{"formula": "amorphous GeSe", "case": "reaction Ge-Ge + H2S → Ge-SH + H-Ge of one molecule with one Ge-Ge bond, at one 2.72 Å bond picked as typical, with the attacked Ge bonded to 2 Se and 1 Ge, and the leaving Ge to 2 Se and 2 Ge at angles of 114°, 115° and 127° to the bond, with the molecule beside it, before it reacts", "xc": "r2SCAN+rVV10", "remark": "a learned potential made the glass; other bonds change too", "atoms-in-molecules (AIM) charge on the Ge undergoing attack [e]": 0.62, "q_Bader(leaving Ge) [e]": 0.44, "net atomic charge of the molecule's S from Bader analysis [e]": -0.03, "QTAIM charge of the transferred H atom [e]": -0.04}
{"formula": "GeS2 in non-crystalline form", "case": "reaction Ge-S + NH3 → Ge-NH2 + H-S of one molecule with one Ge-S bond, in the product state after cleavage of one typical Ge–S bond (length 2.22 Å, Ge–S–Ge angle 100°, Ge center bound to 4 S, departing S to 2 Ge)", "xc": "r2SCAN+rVV10", "remark": "a learned potential made the glass; other bonds change too", "atoms-in-molecules (AIM) charge on the Ge undergoing attack [e]": 1.60, "q_Bader(leaving S) [e]": -0.30, "net atomic charge of the molecule's N from Bader analysis [e]": -1.35, "QTAIM charge of the transferred H atom [e]": 0.00}